First-principles data

Formula	Space group	System	Theory	Remark	Result
Li6UO6	R-3m	+3% uniaxial strain along [1-100], other dimensions held	BEEF-vdW	-	energy relative to the unstrained cell 4.569 meV/atom; uniaxial stress, positive in tension 4.106 GPa
NbCu7	Fm-3m	-1.6% biaxial strain in the (001) plane	GGA-PBEsol	doubtful	net moment 0.19 μB per atom
RuNiCu	Imm2	at 2.5 GPa	GGA-PBEsol	-	density of states within about 0.2 eV of the Fermi level 1.484 states/eV per atom; mean Fermi velocity 2.076 10⁵ m/s
Pt2NiZn	I4/mmm	no spin	OFR2	doubtful: the average over energy may be far from the value at the Fermi level itself, and can even change the other way	density of states within about 0.4 eV of the Fermi level 1.184 states/eV per atom